Simulation summary

| compound | system | method | remark | result |
|---|---|---|---|---|
| a 4-atom Fe cluster on Ti(0001) | lowest form found, unreacted with the surface | r2SCAN+rVV10 | this method missed its lab check; the slab's magnetism may be an artefact; its magnetic state differs between methods | −E_form per atom of the adsorbed cluster, relative to isolated adatoms (positive = stable) 0.36 eV; energy per metal atom referenced to the bulk phase of the metal 0.62 eV; E_b = (E_slab + n E_atom − E_cluster/slab)/n 4.27 eV; dissociation energy into adsorbed 2-atom and 2-atom clusters 0.58 eV |
| Co_2 on clean hexagonal La2O3(0001) | lowest total energy among the structures sampled, no cluster-surface reaction | r2SCAN+rVV10 | this method missed its lab check | −E_form per atom of the adsorbed cluster, relative to isolated adatoms (positive = stable) 0.67 eV; detachment energy of one atom to an isolated adatom 1.35 eV; E_b = (E_slab + n E_atom − E_cluster/slab)/n 2.44 eV |
| adsorbed W6 cluster on an α-cristobalite SiO2(101) slab with areal densities of 2.4 nm⁻² for OSi(CH3)3 and 2.4 nm⁻² for OH | lowest total energy among the structures sampled, no cluster-surface reaction | DFT (PBEsol) | the same calculation in r2SCAN+rVV10 missed its lab check; may include a change of the surface itself; an atom lies within the surface; includes the cost of raising sunken adatoms to the surface; rests on an intact structure that is metastable against reacting with the surface | −E_form per atom of the adsorbed cluster, relative to isolated adatoms (positive = stable) 5.20 eV; detachment energy of one atom to an isolated adatom 6.67 eV |
| a 2-atom Zn cluster on TiN(111), with a full layer of F in the places of the next N | lowest form found, unreacted with the surface | DFT (PBEsol) | the same calculation in r2SCAN+rVV10 missed its lab check; an idealized termination | −E_form per atom of the adsorbed cluster, relative to isolated adatoms (positive = stable) 0.07 eV; detachment energy of one atom to an isolated adatom 0.13 eV; energy per metal atom referenced to the bulk phase of the metal 1.50 eV; E_b = (E_slab + n E_atom − E_cluster/slab)/n 0.09 eV |
| a 6-atom Nb cluster on bare Si(100), with buckled dimers (p(2×2)) | lowest form found, unreacted with the surface | DFT (PBEsol) | the same calculation in r2SCAN+rVV10 missed its lab check; an atom lies within the surface; the intact adatom is only metastable; rests on an intact structure that is metastable against reacting with the surface; the flat form isn't level | −E_form per atom of the adsorbed cluster, relative to isolated adatoms (positive = stable) 0.38 eV |
| supported Zn_4 cluster on 1L HfS2 (1T polytype) | lowest total energy among the structures sampled, no cluster-surface reaction | HSE06+D3(BJ)//r2SCAN+rVV10 | the same calculation in r2SCAN+rVV10 missed its lab check; the program warned about an electronic state | −E_form per atom of the adsorbed cluster, relative to isolated adatoms (positive = stable) 0.32 eV; E_b = (E_slab + n E_atom − E_cluster/slab)/n 0.69 eV; dissociation energy into adsorbed 2-atom and 2-atom clusters 1.44 eV |
| Nb_6 cluster on 1L-MoTe2 | lowest total energy among the structures sampled, no cluster-surface reaction | HSE06+D3(BJ)//r2SCAN+rVV10 | the same calculation in r2SCAN+rVV10 missed its lab check; rests on an intact structure that is metastable against reacting with the surface | −E_form per atom of the adsorbed cluster, relative to isolated adatoms (positive = stable) 1.98 eV; dissociation energy into adsorbed 4-atom and 2-atom clusters 3.83 eV |
| In_2 cluster on bare TaN(100) with a distorted cubic structure of the substrate | lowest total energy among the structures sampled, no cluster-surface reaction | DFT (PBEsol) | the same calculation in r2SCAN+rVV10 missed its lab check; a soft, vacancy-free slab, unlike the real crystal | −E_form per atom of the adsorbed cluster, relative to isolated adatoms (positive = stable) 0.22 eV; detachment energy of one atom to an isolated adatom 0.45 eV; E_b = (E_slab + n E_atom − E_cluster/slab)/n 2.66 eV |
| a 2-atom Re cluster on bare monoclinic HfO2(-111) | lowest form found, unreacted with the surface | r2SCAN+rVV10 | this method missed its lab check; rests on an intact structure that is metastable against reacting with the surface | −E_form per atom of the adsorbed cluster, relative to isolated adatoms (positive = stable) 1.58 eV; detachment energy of one atom to an isolated adatom 3.16 eV; energy per metal atom referenced to the bulk phase of the metal 4.32 eV; E_b = (E_slab + n E_atom − E_cluster/slab)/n 3.64 eV |
| Zn_4 cluster on 1L-MoS2 | lowest total energy among the structures sampled, no cluster-surface reaction | r2SCAN+rVV10 | this method missed its lab check | −E_form per atom of the adsorbed cluster, relative to isolated adatoms (positive = stable) 0.32 eV; detachment energy of one atom to an isolated adatom 0.43 eV; energy per metal atom referenced to the bulk phase of the metal 1.17 eV; E_b = (E_slab + n E_atom − E_cluster/slab)/n 0.51 eV; dissociation energy into adsorbed 2-atom and 2-atom clusters 0.78 eV |
| 5-atom Mn nucleus on a Cu(100) substrate | lowest total energy among the structures sampled, no cluster-surface reaction | DFT (PBEsol) | the same calculation in r2SCAN+rVV10 missed its lab check | −E_form per atom of the adsorbed cluster, relative to isolated adatoms (positive = stable) 0.46 eV; detachment energy of one atom to an isolated adatom 0.54 eV; E_b = (E_slab + n E_atom − E_cluster/slab)/n 3.50 eV; dissociation energy into adsorbed 3-atom and 2-atom clusters 0.91 eV |
| adsorbed Ir 2-mer on O-modified Mo(110) (2×1 adlayer, θ = 1/2, threefold-coordinated sites) | most stable structure found, including reactions with the surface | r2SCAN+rVV10 | this method missed its lab check; may include a change of the surface itself; it reacts with the surface, and a lower structure may well be missing | −E_form per atom of the adsorbed cluster, relative to isolated adatoms (positive = stable) 0.20 eV |
| a 3-atom Fe cluster on bare β-Si3N4(0001) | lowest form found, unreacted with the surface | DFT (PBEsol) | the same calculation in r2SCAN+rVV10 missed its lab check; the surface is metastable, as it has a lower form | −E_form per atom of the adsorbed cluster, relative to isolated adatoms (positive = stable) 0.03 eV; detachment energy of one atom to an isolated adatom 0.35 eV; energy per metal atom referenced to the bulk phase of the metal 0.48 eV; E_b = (E_slab + n E_atom − E_cluster/slab)/n 5.18 eV |
| supported Mg_3 cluster on 1L SnS2 (1T polytype) | most stable structure found, including reactions with the surface | r2SCAN+rVV10 | this method missed its lab check; it reacts with the surface, and a lower structure may well be missing | −E_form per atom of the adsorbed cluster, relative to isolated adatoms (positive = stable) 0.73 eV; energy per metal atom referenced to the bulk phase of the metal -1.27 eV; E_b = (E_slab + n E_atom − E_cluster/slab)/n 3.08 eV |
| RuO2(110)-supported Ag_2 cluster (bare support) | lowest total energy among the structures sampled, no cluster-surface reaction | DFT (PBEsol) | the same calculation in r2SCAN+rVV10 missed its lab check; the slab's magnetism may be an artefact | −E_form per atom of the adsorbed cluster, relative to isolated adatoms (positive = stable) 0.57 eV; detachment energy of one atom to an isolated adatom 1.15 eV; energy per metal atom referenced to the bulk phase of the metal 0.87 eV; E_b = (E_slab + n E_atom − E_cluster/slab)/n 2.21 eV |
| RuAl(110)-supported Au_2 cluster (bare support) | lowest total energy among the structures sampled, no cluster-surface reaction | r2SCAN+rVV10 | this method missed its lab check; the program warned about an electronic state; the slab's magnetism may be an artefact | −E_form per atom of the adsorbed cluster, relative to isolated adatoms (positive = stable) 0.05 eV; detachment energy of one atom to an isolated adatom 0.10 eV; energy per metal atom referenced to the bulk phase of the metal 0.10 eV; E_b = (E_slab + n E_atom − E_cluster/slab)/n 3.72 eV |
| a 4-atom Sb cluster on bare GaAs(110) | lowest form found, unreacted with the surface | rev-vdW-DF2 | the same calculation in r2SCAN+rVV10 missed its lab check | −E_form per atom of the adsorbed cluster, relative to isolated adatoms (positive = stable) 0.82 eV; detachment energy of one atom to an isolated adatom 1.73 eV; E_b = (E_slab + n E_atom − E_cluster/slab)/n 2.92 eV; dissociation energy into adsorbed 2-atom and 2-atom clusters 1.71 eV |
| adsorbed Ti 3-mer on O-modified W(110) (2×1 adlayer, θ = 1/2, threefold-coordinated sites) | most stable structure found, including reactions with the surface | RPBE | the same calculation in r2SCAN+rVV10 missed its lab check; may include a change of the surface itself; it reacts with the surface, and a lower structure may well be missing | −E_form per atom of the adsorbed cluster, relative to isolated adatoms (positive = stable) 0.97 eV; energy per metal atom referenced to the bulk phase of the metal -1.19 eV; E_b = (E_slab + n E_atom − E_cluster/slab)/n 6.00 eV |
| 4-atom Bi cluster on hydroxylated α-Al2O3(0001), with 15.3 bridging OH per nm² | lowest total energy among the structures sampled, no cluster-surface reaction | r2SCAN+rVV10 | this method missed its lab check | −E_form per atom of the adsorbed cluster, relative to isolated adatoms (positive = stable) 1.86 eV; detachment energy of one atom to an isolated adatom 2.97 eV; E_b = (E_slab + n E_atom − E_cluster/slab)/n 2.15 eV; dissociation energy into adsorbed 2-atom and 2-atom clusters 2.89 eV |